formula	case	method	remark	alloy formation energy referenced to the corresponding HfSnS₂Se₂ and HfSnTe₂Se₂ sheets [meV atom⁻¹]
Hf₂Sn₂TeS₃Se₄	2D sheet	DFT (PBEsol)	doubtful: it includes the strain energy of another functional's geometry	3.083